First-principles data

MVS gives the (001) surface of KCN in Pmmn (21.1 Å film) an E_vac − E_CBM of 1.48 eV.
HSE06 hybrid DFT gives a (110)-oriented surface of RuK2Br6 in C2/m, No. 12 (11.7 Å thick film) an E_vac − E_CBM of 5.18 eV.
r2SCAN+D4 predicts that Ga on the In site (Ga(In)) (site 1 of 4) in a sheet of ordered InSe0.75S0.25 (25% Ga-doped) (remark: doubtful) has an E_vac − E_CBM of 4.18 eV.
optB86b-vdW predicts that a (100)-oriented surface of TaSr2RbO5 in Immm, No. 71 (8.0 Å thick film) has an E_vac − E_CBM of 1.73 eV.
HSE06 hybrid DFT predicts that the (010) surface of MgHg2Te3 in Cc (6.9 Å film) has an E_vac − E_CBM of 3.63 eV.
WC predicts that a (110)-oriented surface of HfO2 in C2/m, No. 12 (8.9 Å thick film) has an E_vac − E_CBM of 2.44 eV. Measurements on HfO2 (phase not stated) find an electron affinity of 2.7 eV.
r2SCAN meta-GGA predicts that a (010)-oriented surface of ordered Mg0.4Zn0.6S0.2Se0.8 in Imm2, No. 44 (8.1 Å thick film) has an E_vac − E_CBM of 3.47 eV.
HSE06 hybrid DFT predicts that a (110) film of MgF2 (about 10 Å thick, with Cl for the outermost F) has an E_vac − E_CBM of 3.16 eV.
PBEsol+D3(BJ) predicts that a (110)-oriented surface of CaLi2Br4 in C2/m, No. 12 (12.1 Å thick film) has an E_vac − E_CBM of 2.45 eV.
DFT (PBEsol) predicts that the (110) surface of Ga3N2P in Cmc21 (10.2 Å film) has an E_vac − E_CBM of 4.13 eV.
HSE06 hybrid DFT predicts that a slab model of the (11-20) surface of NiF3 (thickness of about 10 Å, with substitution of the outermost F by Br) (remark: doubtful) has an E_vac − E_CBM of 6.50 eV.
rev-vdW-DF2 gives the (11-20) surface of RbLi2YCl6 in R-3 (9.7 Å film) an E_vac − E_CBM of 2.95 eV.
HSE06 hybrid DFT predicts that a (100)-oriented surface of beta-CrRbCl3 in C2/m, No. 12 (6.0 Å thick film) (remark: not the ground state) has an E_vac − E_CBM of 1.93 eV.
HISS predicts that a neutral vacancy on the Br sublattice (V(Br)) in a sheet of ZrSHBr (48 atoms/cell) (remark: doubtful) has an E_vac − E_CBM of 5.32 eV.
HSE06 hybrid DFT predicts that a (100)-oriented surface of Tl2RbF7 in Cmmm, No. 65 (3.4 Å thick film) has an E_vac − E_CBM of 6.17 eV.
DFT-LDA gives a free-standing 2D crystal of Tl2O in R-3m, No. 166 (2-layer) an E_vac − E_CBM of 4.25 eV.
r2SCAN+rVV10 predicts that a free-standing 2D crystal of ordered Sn0.5Ge0.5Te in Pmc21, No. 26 (1-layer) (remark: doubtful) has an E_vac − E_CBM of 3.19 eV.
HSE12 predicts that a (110)-oriented surface of AuKC2 in P4/mmm, No. 123 (12.0 Å thick film) has an E_vac − E_CBM of 2.60 eV.
DFT-LDA predicts that a (100)-oriented surface of Zn2SiO4 in I-42m, No. 121 (9.4 Å thick film) has an E_vac − E_CBM of 5.64 eV.
HSE06 hybrid DFT predicts that a (110)-oriented surface of NiCo2Rb2S4 in Fmmm, No. 69 (7.3 Å thick film) has an E_vac − E_CBM of 3.09 eV.
HSE12s predicts that a (010)-oriented surface of ordered In0.2Al0.8As0.6Sb0.4 in Imm2, No. 44 (8.4 Å thick film) has an E_vac − E_CBM of 4.02 eV.
HSE06 hybrid DFT predicts that a (100)-oriented surface of SnCu2S3 in Cmc21, No. 36 (5.7 Å thick film) has an E_vac − E_CBM of 4.22 eV.
HSE06 hybrid DFT gives the (101) surface of Ag2CdI4 in I-42m (11.3 Å film) an E_vac − E_CBM of 3.47 eV.
DFT (PBEsol) predicts that a (110)-oriented surface of Au2Cs3Br in P4/mmm, No. 123 (11.9 Å thick film) has an E_vac − E_CBM of 1.95 eV.